DFT results

Q: What does PBE give for InGaSbAs in P3m1?
A: The energy of formation is -0.19 eV/atom.

Task: estimate the PBE result for cubic barium zirconate (P = 12 GPa).
Answer: lattice constant a 4.135 Å, density 6.494 g/cm³, mean distance to the nearest neighbour 2.239 Å, shortest distance from O to its first shell of neighbours 2.068 Å, longest distance from O to its first shell of neighbours 2.068 Å and change in volume -6.643 %
Experiment gives BaZrO3 (cubic perovskite, Pm-3m) at ambient pressure a = 4.193 Å and a density of 6.23 g/cm³ (theoretical density).

Task: estimate the MACE-MPA-0 (machine-learned potential) result for orthorhombic PtRuGeSi in Pmn2₁, no. 31 (remark: doubtful: it relaxed to a cell whose proportions differ from the given one's by over 8%; without LO-TO splitting).
Answer: top optical phonon 353 cm-1

Task: estimate the revPBE+D3(BJ) result for rhombohedral bismuth telluride in R3̄m, no. 166 (remark: doubtful: the gap is so narrow that the bands may be crossed or inverted).
Answer: calculated band gap 0.07 eV
In the lab, it shows a band gap of 0.13 eV (trigonal).